crystal & symmetry & system & theory & result & experiment \\
\hline
BaGe2P2 & P42mc & - & evGW0 from r2SCAN & lowest direct quasiparticle bandgap at the evGW₀ level 1.45 eV & - \\
PbTeO3 & P41 & - & r²SCAN & mass density 7.37 g/cm3; E$_{compound}$ − E$_{competing}$ phases -10 meV/atom; E$_{coh}$ per atom 3.94 eV atom⁻¹ & PbTeO3 (tetragonal): density = 7.54 g/cm³ (calculated from X-ray cell) \\
La$_{18}$Ni$_{12}$O$_{41}$ & #8 & Mg interstitial & r2SCAN+U & binding energy E$_b$ of one inserted Mg atom 1.17 eV; insertion voltage for a single Mg atom 0.58 V; relaxation volume Ω$_{rel}$ of an interstitial magnesium atom 29.6 Å^3; change in total cell magnetisation on addition of one magnesium atom 0.00 μB & - \\
Sc$_2$V$_2$O$_7$ & #227 & - & r2SCAN+U & shear modulus μ 102 GPa; elastic modulus (E) 265 GPa & - \\
NbIr$_5$(131) surface & #65 & - & RPA, on RPBE's structures & E$_{ads}$^RPA(CO) -1.90 eV & - \\
hexagonal dysprosium(III) oxide & - & - & r²SCAN & ΔE$_f$ -3.9 eV atom⁻¹ & Dy2O3 (Ia-3): formation enthalpy = -1866 kJ/mol (298 K) \\
HoBr2F & P63/mmc & - & HSE06+D3 & atomic volume 23 Å³ per atom & - \\
cubic Sc2O3 & Ia-3 & no spin & r2SCAN+rVV10 & ΔE$_f$ -3.9 eV atom⁻¹ & Sc2O3 (Ia-3): formation enthalpy = -1910.6 kJ/mol \\
Zr$_2$GaN & #194 & dilute S solute & r²SCAN & solution energy of S on the N site -1.68 eV; enthalpy of solution of S substituting for N at the solubility limit 1.46 eV; change in supercell volume on replacing one nitrogen atom with sulfur 11.6 Å^3 & - \\
Ti$_2$Si$_2$O$_7$ & #12 & - & r2SCAN+rVV10 & net magnetic moment μ 0.0 μB per atom & - \\
ordered Mg$_{0.5}$Hg$_{0.25}$Cd$_{0.25}$S & #121 & - & r²SCAN & mass density 4.22 g/cm3; E$_{compound}$ − E$_{competing}$ phases 27 meV/atom; E$_{coh}$ per atom 3.17 eV atom⁻¹ & - \\
LaY$_{11}$In$_{12}$S$_{36}$ & #6 & - & HSE06+D3 & ΔE$_f$ -1.5 eV atom⁻¹ & - \\
Zr$_{36}$B$_{18}$N$_{18}$Cl & #8 & nonmagnetic calculation & r²SCAN & mass density 6.59 g/cm3; E$_{coh}$ per atom 6.83 eV atom⁻¹; total density of states (TDOS) at E$_F$ 0.292 per eV per atom & - \\
Ti$_{10}$CuSn$_6$ & #162 & - & r²SCAN & shear modulus μ 45 GPa; elastic modulus (E) 119 GPa & - \\
AgAlP$_2$Se$_6$ & #5 & - & r2SCAN+rVV10 & ΔE$_f$ -0.4 eV atom⁻¹ & - \\
La2SnSb & Cmcm & (010) surface & PBEsol & surface energy 0.7 J m-2 & - \\
SmPd2Ga2 & I4/mmm & - & r²SCAN & ΔE$_f$ -0.8 eV atom⁻¹ & - \\
Hf$_2$TiN$_3$ & #186 & - & r²SCAN & K$_0$ 276 GPa & - \\
In$_2$GeTe & #122 & - & r²SCAN & K$_0$ 43 GPa & - \\
Ba$_4$Ti$_3$O$_{10}$ & #42 & - & the study of doping limits (r2SCAN, against HSE06's band edges) & E$_C$ − E$_F$ at the n-type doping limit -0.71 eV; p-type dopability limit above the valence band edge 1.13 eV & - \\
NbRh$_7$ & #225 & - & r²SCAN & ΔE$_f$ -0.3 eV atom⁻¹ & - \\
Fe$_6$CoAl & #166 & - & r²SCAN & highest magnetic moment on any atom 2.83 μB; μ_0M_s 2.11 T; Fermi-level spin polarization magnitude 34 %; min(E$_{non}$-FM) − E$_{FM}$ 163 meV per magnetic atom & - \\
KLiO & #64 & O vacancy defect & r2SCAN, against HSE06's band edges & O vacancy donor level below the CBM 1.06 eV; min(E$_T$ − E$_V$, E$_C$ − E$_T$) for the deepest defect level 1.48 eV & - \\
CeFe2Al10 & Cmcm & - & r²SCAN & ΔE$_f$ -0.3 eV atom⁻¹ & - \\
La$_5$Sb$_3$(10$\bar{1}$0) surface & #193 & - & r2SCAN+rVV10 & surface energy 1.0 J m-2 & - \\
BaMg$_2$Pt & #63 & - & r²SCAN & ΔE$_f$ -0.6 eV atom⁻¹ & - \\
CuPt15Se16 & Fmmm & - & r²SCAN & shear modulus μ 24 GPa; elastic modulus (E) 67 GPa & - \\
MgAg$_6$Zn$_6$(02$\bar{2}$1) surface & #148 & - & r²SCAN & surface energy 0.9 J m-2 & - \\
cubic pyrochlore cadmium niobate & - & - & r²SCAN & electronic dielectric permittivity ε$_{el}$ (r2SCAN meta-GGA) 5.83 & - \\
Ca9Ge3O2 & P-3m1 & - & r²SCAN & net magnetic moment μ 0.0 μB per atom & - \\
NaLaTe$_2$O$_8$ & #82 & - & HSE06 & net magnetic moment μ 0.0 μB per atom & - \\
Zr$_4$GaC$_3$(10$\bar{1}$2) surface & #194 & - & r²SCAN & E$_{vac}$ − E$_F$ 3.3 eV & - \\